An O atom (bonded to 3 In and 1 Zn; 3.18 Å from the defect) at an O vacancy holding two H (charge 0; as two H on metals; the missing O was bonded to 1 In, 1 Ga and 1 Zn; nearest metals Ga at 1.8 Å, Zn at 1.9 Å, In at 2.2 Å, Ga at 3.2 Å and Ga at 3.5 Å) in amorphous indium gallium zinc oxide with an atomic ratio of In:Ga:Zn = 3:2:1 was studied in r²SCAN (remark: such values missed their lab check; a learned potential made the glass), where its nuclear quadrupole coupling constant C_Q of ¹⁷O equals 2.21 MHz and its quadrupole asymmetry parameter η equals 0.86.
Within HSE06 on r²SCAN geometries, an O atom (bonded to 1 Ga and 2 Zn at 1.81 to 1.92 Å) in amorphous Ga-Zn-O with Ga:Zn = 2:1 (quenched structure 7, no defects) (remark: such values missed their lab check; a learned potential made the glass) is found to have a nuclear quadrupole coupling constant C_Q of ¹⁷O of 5.90 MHz.
Within LAK on r²SCAN geometries, an O atom (bonded to 2 In and 2 Ga; 3.32 Å from the defect) at interstitial H (charge +1; as a hydroxyl; nearest metals Ga at 2.6 Å, In at 2.7 Å, In at 2.7 Å, Zn at 3.2 Å and Ga at 3.2 Å) in amorphous In-Ga-Zn oxide (In:Ga:Zn = 2:3:1) (remark: such values missed their lab check; a learned potential made the glass; includes a lasting rearrangement of the glass) is found to have a nuclear quadrupole coupling constant C_Q of ¹⁷O of 2.87 MHz.
Within HSE06 on r²SCAN geometries, an O atom (bonded to 3 Ga; 2.77 Å from the defect) at an O vacancy holding one H (charge +1; as H on metal; the missing O was bonded to 1 Ga and 3 Zn; nearest metals Ga at 1.8 Å, Zn at 2.3 Å, Zn at 2.4 Å, Zn at 2.5 Å and Zn at 3.6 Å) in amorphous Ga-Zn-O with Ga:Zn = 1:2 (remark: such values missed their lab check; a learned potential made the glass) is found to have a nuclear quadrupole coupling constant C_Q of ¹⁷O of 6.10 MHz.